Calculated properties

r2SCAN+rVV10 predicts that SrCa3Te4 (space group Cmmm) has a hull distance of 9 meV atom⁻¹, an E_coh per atom of 4.27 eV atom⁻¹, a calculated density of 4.49 g cm⁻³ and an energy of formation including the spin-orbit interaction of -1.937 eV atom⁻¹.
HSE06 hybrid DFT gives NaPb2GaO6 (space group R3) a calculated VBM–CBM gap of 1.54 eV.
r2SCAN+U predicts that Rb2Cu2Mo3O12 (space group C2/c) has a dNN(Mo–O) of 1.71 angstrom, a dNN(Cu–O) of 1.91 angstrom and a dNN(Rb–O) of 2.83 angstrom.
r2SCAN meta-GGA predicts that Sr2MgAl3 (space group R-3m) has an EFG Vzz (Sr) of 1.82 ×10²¹ V/m², a Sr quadrupolar asymmetry parameter ηQ of 0.00, a modulus of the strontium nuclear quadrupole coupling e²Qq/h of 13.5 MHz, a max. NQR freq. (Sr) of 2.24 MHz, an EFG Vzz (Mg) of -0.18 ×10²¹ V/m² and a Mg quadrupolar asymmetry parameter ηQ of 0.00.
r2SCAN meta-GGA predicts that MgPtGa4 (space group Cmcm) has a reflectance at a wavelength of 450 nm of 68 %, a reflectance at a wavelength of 550 nm of 70 %, a reflectance at a wavelength of 633 nm of 66 % and a reflectance at a wavelength of 650 nm of 66 %.
HSE06 hybrid DFT predicts that Ba3TeO4Br2 (space group Amm2) has a calculated minimum direct band gap of 4.82 eV, a bandgap calculated with spin–orbit coupling (SOC) of 4.45 eV and a calculated direct band gap with SOC of 4.76 eV.
r2SCAN shifted to the HSE06 gap predicts that KH4Cl5 (space group I41/a) has a threshold energy for direct absorption of 1 per micrometer of 7.21 eV, a calculated E_onset − Eg of 0.24 eV, a threshold energy for direct absorption of 10 per micrometer of 7.77 eV, a direct optical absorption coefficient α at λ = 589 nm of 0.00 per μm and a maximum theoretical PV efficiency for a 0.5-micrometer-thick absorber (direct absorption only) of 0.0 %.
r2SCAN shifted to the HSE06 gap gives Be2Si2As3P (space group C2) a static refractive index n(0) of 3.02, an electronic contribution to the dielectric constant of 9.13, an index of refraction at 589 nm of 3.29, a birefringence Δn at long wavelengths of 0.028, a birefringence at 589 nm of 0.043 and a threshold energy for direct absorption of 1 per micrometer of 2.93 eV.
r2SCAN + spin-orbit coupling gives C11H8FN3O (space group Pc) a r2SCAN+SOC band gap of 2.26 eV.
HSE06 hybrid DFT predicts that Li2Fe2TiO5 (space group P1) has a highest Fe on-site moment magnitude within atom-centered spheres of 3.48 Bohr magnetons and a highest O on-site moment magnitude within atom-centered spheres of 0.11 Bohr magnetons.
r2SCAN+rVV10 shifted to the HSE06 gap gives Sr4N2Cl5 (space group Immm) a calculated E_onset − Eg of 0.76 eV, a threshold energy for direct absorption of 10 per micrometer of 2.31 eV, a direct optical absorption coefficient α at λ = 589 nm of 0.033 per μm and a maximum theoretical PV efficiency for a 0.5-micrometer-thick absorber (direct absorption only) of 6.5 %.
r2SCAN+rVV10 gives Cs4ScNp3S8 (space group R-3m) a calculated VBM–CBM gap of 0.25 eV.
r2SCAN meta-GGA gives PuSeF (space group P21/m) a dNN(Pu–F) of 2.40 angstrom and a dNN(Pu–Se) of 2.89 angstrom.
r2SCAN+rVV10 predicts that ordered Rb0.5K0.5S (space group P-62m) has a 4p orbital population per Rb atom (occupied states) of 6.0, an occupied Rb 4p band centre relative to the VBM of -10.76 eV, a 3p orbital population per K atom (occupied states) of 6.0, an occupied K 3p band centre relative to the VBM of -13.47 eV, a 3p orbital population per S atom (occupied states) of 4.8 and an occupied S 3p band centre relative to the VBM of -2.03 eV.
r2SCAN + spin-orbit coupling predicts that TlHfS2Cl (space group P21/m) has a spin splitting ΔEVB of 0.00 meV, a VB spin-splitting coefficient α of 0.00 eV Å, a spin splitting ΔCB of 0.00 meV and a conduction-band spin-splitting coefficient α of 0.00 eV Å.
HSE06 hybrid DFT predicts that CmBr2Cl (space group Pm) has a calculated VBM–CBM gap of 4.64 eV.
r2SCAN meta-GGA gives NiAsSe (space group Pca21) a formation enthalpy of -0.31 eV atom⁻¹.
r2SCAN meta-GGA predicts that Ni2ZnGa2 (space group P-3m1) has a hyperbolic spectral bandwidth Δ(ħω) of 0.00 eV and an average interband contribution to Im(ε) in the 800–2500 nm range of 18.
r2SCAN+rVV10 shifted to the HSE06 gap gives SrSiS3 (space group P21/c) a refractive index for 589 nm light polarised parallel to the a-axis of 2.04, a refractive index along the b axis at 589 nm of 2.13 and an index of refraction at 589 nm for light polarized perpendicular to the ab-plane of 2.15.
r2SCAN meta-GGA gives Zr3TaC4 (space group Cmmm) (remark: metallic, and in good metals electrons carry most of the heat) a κel at room temperature from the Wiedemann–Franz relation of 44 W m-1 K-1, a K/G of 1.31, a longitudinal wave speed cL of 7.89 km/s, a shear-wave speed cs of 4.86 km/s, an average sound velocity of 5.36 km/s, a characteristic Debye temperature Θ of 688 K and a κ_min of 1.8 W m-1 K-1.
HSE06 hybrid DFT predicts that RbBeInBr4 (space group P21/m) has a calculated VBM–CBM gap of 4.28 eV.
r2SCAN+rVV10 predicts that CsAmSe2 (space group R-3m) has a Fermi-level DOS including spin-orbit effects of 0.69 per eV per atom.
r2SCAN+U+rVV10 gives CuFe2Cl6 (space group Cc) a 3d orbital population per Cu atom (occupied states) of 9.4, an occupied Cu 3d band centre relative to the VBM of -1.94 eV, a 3d orbital population per Fe atom (occupied states) of 6.2, an occupied Fe 3d band centre relative to the VBM of -4.03 eV, a 3p orbital population per Cl atom (occupied states) of 5.6 and an occupied Cl 3p band centre relative to the VBM of -2.84 eV.
r2SCAN meta-GGA predicts that BaCo4Sn12 (space group Im-3) has a Fermi-level DOS including spin-orbit effects of 0.48 per eV per atom.